DFT results

a free-standing (112) film of 8 cation layers cut from tetragonal (P42/nmc) Hf0.5Zr0.5O2 (indexed on a 3.6 × 3.6 × 5.2 Å cell, Hf and Zr in alternate planes, with 3 × (O replaced by NH) on each face per 37 Å² cell) was studied in r2SCAN+rVV10 (remark: not checked against measurements), where its percentage change from bulk in the separation of cation layers 1 and 2 (labelled from the surface inwards, mean of upper and lower faces) equals -14.2 %, its percentage change from bulk in the separation of cation layers 2 and 3 (labelled from the surface inwards, mean of upper and lower faces) equals 4.3 %, its percentage change from bulk in the separation of cation layers 3 and 4 (labelled from the surface inwards, mean of upper and lower faces) equals 0.9 % and its percentage change from bulk in the separation of cation layers 4 and 5 (labelled from the surface inwards, mean of upper and lower faces) equals -1.0 %. The etch step (*O)3Si(CH3) + H2O(g) → (*O)2Si(CH3)(OH) + *OH (H2O breaking the Si-O back bond) on (101) surface of α-cristobalite SiO2 with a single-silanol density of 4.9 nm⁻² (lateral cell size: 1.63 nm²) was studied in transition-state theory on rev-vdW-DF2//r2SCAN+rVV10 (remark: r2SCAN+rVV10 missed its lab check on barriers), where its log10 reaction rate (s⁻¹ per free site, from gas, 1 Torr, 25 °C) equals -20.0, its log10 reaction rate (s⁻¹ per free site, from gas, 1 Torr, 250 °C) equals -10.6, its log10 reaction rate (s⁻¹ per free site, from gas, 1 Torr, 600 °C) equals -5.5, its log10 of the elementary-step rate constant in s⁻¹ from the adsorbed state at T = 25 °C equals -18.6, its log10 of the elementary-step rate constant in s⁻¹ from the adsorbed state at T = 250 °C equals -5.6 and its log10 of the elementary-step rate constant in s⁻¹ from the adsorbed state at T = 600 °C equals 1.2. Within LDA on r2SCAN+rVV10 geometries, a free-standing HfO2 slab (parent phase: monoclinic P21/c, orientation: (011), cation layers: 8) (H2O coverage of 1 per 37 Å² on each side) (remark: not checked against measurements; sensitive to the arrangement of H) is found to have a magnitude of the vacuum-level offset between the two faces of 0.00 eV. the dissociation of adsorbed TiHF into adsorbed TiF and H on the N/Ti-terminated TiN(100) surface was studied in optB88-vdW//rev-vdW-DF2 (remark: the same calculation in rev-vdW-DF2 missed its lab check), where its activation barrier relative to the adsorbed reactant equals 1.68 eV. Within RPBE//r2SCAN+rVV10, the reaction SiH4(g) + Cl* → SiH3* + HCl(g) (exchange with a surface group; the two bonds swap partners) at a surface Ge atom on Ge(111) surface covered with adsorbed chlorine (1.25 nm² simulation cell) (remark: not checked against measurements) is found to have a forward reaction barrier from the adsorbed state of 3.11 eV, a transition-state energy relative to the separated reactants of 3.17 eV, a reverse barrier from the adsorbed products of 2.86 eV and an effective energy barrier including the desorption step (largest climb from any state to any later state) of 3.17 eV. An N atom (bonded to 2 C and Si, and to Si of the surface; one of 2 alike) of intact adsorbed SiMe2(NMe2)2 on bare CoSi2(111), ending in a Si-Co-Si trilayer (coverage 0.91 per nm²) was studied in r2SCAN on r2SCAN+rVV10 geometries, where its net Bader charge of the nitrogen atom in the ground state equals -1.56 e, its q_Bader(N) with the core hole (hole charge included) equals -1.36 e and its change in adsorbate Bader electron population from the ground state to the core-hole state (overestimates electron transfer) equals 0.40. Within HSE06 hybrid DFT, Sn-doped monoclinic HfO2 (P21/c) with 3.12% of cation sites doped and uncompensated O vacancies on 3.12% of O sites (relaxed lattice parameters and positions (zero stress), one Hf31SnO62 SQS, no configurational averaging) (remark: not checked against measurements) is found to have a smallest pseudocubic lattice constant of 5.125 Å, an intermediate edge length of the pseudocubic cell of 5.158 Å and a long-axis lattice parameter of the pseudocubic cell of 5.316 Å. the gas-phase reaction InEt → InH + C2H4 was studied in PBE0-D3(BJ), where its magnitude of the imaginary frequency at the transition state equals 712 cm^-1, its transition-state C-H bond length (bond being broken) equals 1.809 Å, its transition-state In-C bond length (bond being broken) equals 2.499 Å and its length of the incipient In-H bond at the first-order saddle point equals 1.908 Å. Within harmonic transition-state theory on RPBE//rev-vdW-DF2, the dissociation of adsorbed Al(C2H5)Cl into adsorbed Al(C2H5) and Cl on the Al/Ni-terminated NiAl(110) surface (remark: no saddle was found on the path) is found to have a log10(k1/s⁻¹), forward step, T = 200 °C of 8.3, a log10(k1/s⁻¹), forward step, T = 300 °C of 9.2 and a log10(k1/s⁻¹), forward step, T = 400 °C of 9.9. Within PBEsol on r2SCAN geometries, the intrinsic stacking fault (ISF) on (111) in zinc(II) sulfide (F-43m) (3% tensile strain normal to the plane, including the work done against the constant normal stress) (remark: not checked against measurements) is found to have a fault energy per unit area of 7.0 mJ/m². Within harmonic transition-state theory on RPBE//rev-vdW-DF2, the reaction of adsorbed N(CH3)2 with adsorbed H2O to form adsorbed HN(CH3)2 and OH on Mo(110) is found to have a base-10 logarithm of the per-site forward rate constant in s⁻¹ at 200 °C and unit coverages of 8.4, a base-10 logarithm of the per-site forward rate constant in s⁻¹ at 300 °C and unit coverages of 9.0, a base-10 logarithm of the per-site forward rate constant in s⁻¹ at 400 °C and unit coverages of 9.5 and a lg(k_rev/s⁻¹) at 300 °C, site-normalised, unit coverages of 4.5. The C_Al–V_Al pair in corundum (aluminium oxide) (charge +3, spin 5/2, about C1 symmetry, nucleus: O with 4 Al at 1.87 to 1.98 Å, 4.9 Å from the atom with the most spin, mean of 2 alike) was studied in HSE06 hybrid DFT, where its ¹⁷O principal hyperfine coupling constant (smallest in magnitude) equals -0.47 MHz, its ¹⁷O principal hyperfine coupling constant (middle by magnitude) equals -0.72 MHz, its principal component of A(¹⁷O) with the largest absolute value equals -15.5 MHz and its core correction A1c to the ¹⁷O Fermi-contact hyperfine coupling equals 4.14 MHz. Mo_i in wurtzite gallium(III) nitride (P63mc) (μ_tot(q = +4) = 2 μB, μ_tot(q = +3) = 3 μB, q = +4 in a metastable atomic configuration) was studied in HSE06 + one-dimensional multiphonon theory (remark: from an extrapolated curve; other routes probably dominate; such values missed their lab check badly, and real capture can be far faster), where its σn(T = 300 K) for direct multiphonon capture of an electron at a defect of charge +4 equals 2.2e-24 cm², its σn(T = 450 K) for direct multiphonon capture of an electron at a defect of charge +4 equals 6.6e-23 cm², its electron capture coefficient Cn at 300 K by direct multiphonon capture, initial charge state +4 equals 5.7e-17 cm³/s and its local Arrhenius activation energy of the electron-capture cross-section σn at about 300 K, trap charge +4 before capture equals 0.19 eV. Within PBEsol + SOC + Landauer transport, the Σ9 (5 5 11)/(1 1 13) [1-10] asymmetric tilt boundary in an fcc iridium bicrystal (remark: the same calculation in r2SCAN missed its lab check) is found to have a specific resistance (resistance × area) of 0.601 fΩ m², an average electron reflection coefficient, incident from the (5 5 11) grain of 53.4 %, an average electron reflection coefficient, incident from the (1 1 13) grain of 53.7 % and a G/A (Landauer) of 0.8907 ×10¹⁵ S/m². Si-Si bond cleavage in Si(SiH3)(OH)F-SiH3 (a cluster model of silicon) by F⁻ in aqueous solution (3 extra explicit H2O, [etchant] = 1 M, associative alternative to the lowest pathway found) was studied in ωB97M-V/C-PCM//B3LYP-D4 (remark: this method missed its lab check), where its overall free-energy barrier ΔG‡ (25 °C, largest climb from the reactants or any earlier minimum) equals 40.5 kJ mol⁻¹. Within r2SCAN meta-GGA, YNi4As2 (P42/mnm) (r²SCAN geometry) is found to have a ballistic-limit conductance per cross-sectional area, current crossing the (001) plane of 0.558 ×10¹⁵ S/m², a ballistic-limit conductance per cross-sectional area, current crossing the (100) plane of 0.373 ×10¹⁵ S/m², a ballistic-limit conductance per cross-sectional area, current crossing the (110) plane of 0.379 ×10¹⁵ S/m², a ballistic-limit conductance per cross-sectional area, current crossing the (101) plane of 0.527 ×10¹⁵ S/m² and a ballistic-limit conductance per cross-sectional area, current crossing the (111) plane of 0.506 ×10¹⁵ S/m². An O atom (bonded to 1 In and 2 Zn; 3.90 Å from the defect) at interstitial H (charge -1; as H on metal; nearest metals Zn at 1.6 Å, In at 2.5 Å, Zn at 2.7 Å, Zn at 3.0 Å and In at 3.1 Å) in reduced-density amorphous InGaZnO4 (ρ = 4.75 g cm⁻³) was studied in r2SCAN meta-GGA (remark: not checked against measurements; a learned potential made the glass; usually not the lowest form at this charge; includes a lasting rearrangement of the glass; without the cell's charged background, about 0.2 eV higher per unit of positive charge; with the core hole its sign may differ), where its initial-state O 1s core-level binding energy shift relative to the O average in the defect-free film equals -0.70 eV and its initial-state chemical shift of the O 1s XPS binding energy from the same atom's defect-free value equals -0.26 eV. A Zn atom (bonded to 4 O; 3.76 Å from the defect) at an O vacancy (charge 0; the missing O was bonded to 2 In and 2 Zn; nearest metals Zn at 1.6 Å, Zn at 1.7 Å, In at 1.9 Å, In at 2.6 Å and Ga at 3.4 Å) in amorphous In-Ga-Zn oxide (In:Ga:Zn = 2:1:2) was studied in HSE06 on r2SCAN geometries (remark: such values missed their lab check; a learned potential made the glass), where its ⁶⁷Zn quadrupolar coupling constant C_Q equals 9.0 MHz. hafnium diphosphide (Pnma) (after r2SCAN structural relaxation, unit cell with b < a < c) was studied in PBEsol + Boltzmann transport with a constant mean free path (remark: the same calculation in r2SCAN missed its lab check; the mean Hall coefficient's sign depends on the scattering that is assumed; so anisotropic that a polycrystal's value can lie far from the mean), where its normal Hall coefficient at 295 K (low field along a, negative for n-type conduction) equals 29.8 ×10⁻¹⁰ m³/C, its ordinary Hall coefficient for B ∥ b and ωcτ ≪ 1 at 295 K (RH < 0 for electrons) equals -50.3 ×10⁻¹⁰ m³/C, its low-field ordinary Hall coefficient RH at 295 K for B ∥ c equals -4.99 ×10⁻¹⁰ m³/C and its directionally averaged low-field Hall coefficient R0 at T = 295 K equals -8.50 ×10⁻¹⁰ m³/C. Within DFT-LDA, Ruddlesden-Popper Sr2TiO4 with Sr-site Ca substitution (x = 2/4 per formula unit) (lowest arrangement found, stress-free, space group Cmm2, the ideal Ruddlesden-Popper cell's axes a ≤ b, single domain at 0 K and fixed strain) (remark: the same calculation in r2SCAN+rVV10 missed its lab check; its symmetry isn't settled) is found to have a dielectric constant along b between fields of ±1 MV/cm of 71.5, a b-axis polarization induced by an electric field of 1 MV/cm of 6.24 μC/cm² and an energy-storage density W at E = 1 MV/cm (E ∥ b) of 2.93 J/cm³. gaseous Si(nPr)Cl3 (name: trichloro(propyl)silane) was studied in ωB97M-V//ωB97X-D3(BJ), where its adiabatic electron affinity (AEA) equals 0.26 eV. The etch step (*Si)(*SiH)2SiH + H2O(g) → (*Si)(*SiH)SiH(OH) + *SiH2 (H2O breaking the Si-Si chain bond) on Si(110) with a single hydrogen atom chemisorbed on each first-layer silicon atom (lateral cell size: 1.25 nm²) was studied in transition-state theory on HSE06-D3(BJ)//r2SCAN+rVV10 (remark: r2SCAN+rVV10 missed its lab check on barriers), where its log10 reaction rate (s⁻¹ per free site, from gas, 1 Torr, 25 °C) equals -26.3, its log10 reaction rate (s⁻¹ per free site, from gas, 1 Torr, 250 °C) equals -14.0, its log10 reaction rate (s⁻¹ per free site, from gas, 1 Torr, 600 °C) equals -7.3 and its log10 of the elementary-step rate constant in s⁻¹ from the adsorbed state at T = 25 °C equals -19.9. Within LAK on r2SCAN geometries, an O atom (neighbours In at 2.06 Å (which has 6 O), In at 2.09 Å (4 O), In at 2.12 Å (6 O); 3.33 Å from the defect) at an O vacancy holding one H (charge 0; as H on metal; the missing O was bonded to 2 In and 2 Ga; nearest metals In at 1.7 Å, Zn at 1.8 Å, Ga at 2.2 Å, Ga at 3.2 Å and Ga at 3.6 Å) in amorphous phase of In-Ga-Zn-O with 2:3:1 cation stoichiometry (remark: not checked against measurements; a learned potential made the glass; it may ionize in a larger cell; this form is never the stable one in HSE06) is found to have a Fermi contact coupling A_iso of ¹⁷O of -54.8 MHz, a principal ¹⁷O hyperfine coupling constant of smallest magnitude of -44.9 MHz, an intermediate-magnitude ¹⁷O A-tensor principal component of -45.2 MHz and a principal value of A(¹⁷O) with the largest magnitude of -74.2 MHz. Within HISS, H interstitial near the o-Hf0.5Zr0.5O2(100)/a-SiO2 interface (4.0 Å into the orthorhombic Hf0.5Zr0.5O2 from interface 2, bonded to 1 O at charge +1, bonded to 2 Hf + 1 Zr at charge -1, Fermi level at the VBM of orthorhombic Hf0.5Zr0.5O2, against H2 molecules) (remark: one site in one model; the H stays a proton, with its electrons on the stack's own atoms; not checked against measurements) is found to have a formation energy (q = 0) of 2.31 eV. Within DFT-LDA, Al,Gd-codoped polar orthorhombic (Pca2_1) ZrO2 with Al on 3.12% and Gd on 3.12% of the cation sites and compensating vacancies on 1.56% of the O sites (unstressed, a single quasi-random Zr30AlGdO63 supercell, uniform P reversal in which polar and spacer layers trade places) (remark: the same calculation in r2SCAN+rVV10 missed its lab check; real films switch at far lower fields) is found to have a homogeneous-switching coercive field from the path's steepest slope, forward of 8.6 MV/cm and an intrinsic Ec from the steepest slope of the path (backward) of 6.2 MV/cm. Within ωB97M-V//ωB97X-D3(BJ), the gas-phase dissociation CH2=CMeCOOMe → CH3C(CH2)CO + OCH3 (parent molecule: methyl methacrylate) (remark: not checked against measurements) is found to have a bond strength (BDE, 0 K) of 4.16 eV. SiI3N(C(CH3)(NCH3))(CH3)* → Me-amd* + SiI3* on Si-terminated IrSi(011) (b < a < c) (Me-amd: N,N'-dimethylacetamidinate) was studied in optB88-vdW//rev-vdW-DF2 (remark: the same calculation in rev-vdW-DF2 missed its lab check; the path may rise further; a lower path, on which other bonds change too, may exist; only an estimate, as no saddle converged; further bonds break past the saddle), where its ETS − E(gas-phase reactant) equals -1.02 eV. Within rev-vdW-DF2 with HSE06 band edges, Cu on Sc's site in cubic Sc2O3 (Ia-3) (on the 8a site with 6 O neighbours at a mean 2.12 Å, with the pure elements as reservoirs) (remark: not checked against measurements) is found to have a defect formation energy at mid-gap of 8.12 eV and an energetically most favorable charge state, Fermi level halfway between VBM and CBM of -1 e. Within CCSD(T)//ωB97X-D3(BJ), gaseous CoCp (name: (cyclopentadienyl)cobalt) is found to have an IP_vert of 6.82 eV and an adiabatic IE of 6.86 eV. Si2H6(ad) + Cl(ad) → SiH3SiH2(ad) + HCl(ad) on PtSi(011) (Si termination, b < a < c) was studied in harmonic transition-state theory on optB88-vdW//rev-vdW-DF2 (remark: the same calculation in rev-vdW-DF2 missed its lab check on barriers; only an estimate, as no saddle converged), where its base-10 logarithm of the per-site forward rate constant in s⁻¹ at 200 °C and unit coverages equals 4.0, its base-10 logarithm of the per-site forward rate constant in s⁻¹ at 300 °C and unit coverages equals 5.4, its base-10 logarithm of the per-site forward rate constant in s⁻¹ at 400 °C and unit coverages equals 6.3 and its lg(k_rev/s⁻¹) at 300 °C, site-normalised, unit coverages equals 10.4. the gas-phase dissociative electron attachment e⁻ + MoO2(OH)2 → MoO(OH)2 + O⁻ was studied in PBE0-D3(BJ)//ωB97X-D3(BJ) (remark: not checked against measurements; a ground state's spin is unsure), where its 0 K thermochemical threshold energy equals 5.00 eV. the reaction CHC(O)CHCC(C)CC* + O* → CCC(C)CCHC(C)O* + OH* on the Ru(10-11) surface was studied in harmonic transition-state theory on optB88-vdW//rev-vdW-DF2 (remark: the same calculation in rev-vdW-DF2 missed its lab check on barriers), where its base-10 logarithm of the per-site forward rate constant in s⁻¹ at 200 °C and unit coverages equals -3.8, its base-10 logarithm of the per-site forward rate constant in s⁻¹ at 300 °C and unit coverages equals -0.8, its base-10 logarithm of the per-site forward rate constant in s⁻¹ at 400 °C and unit coverages equals 1.3 and its lg(k_rev/s⁻¹) at 300 °C, site-normalised, unit coverages equals 1.5.